DFT results

Crystal  Symmetry  Case  Theory  Quadrupole coupling eQVzz/h of ²⁷Al [MHz]  Net spin on the atom (in its Voronoi cell) [electrons]
wurtzite AlN  P6_3mc  Ga-Ca pair (Ga_Al–Ca_Al), charge +1, spin 1, about C1 symmetry, nucleus: Al with 4 N at 1.86 to 1.91 Å, 5.27 Å from the atom with the most spin  DD-PBE0 on HSE06 geometries  6.57  -0.004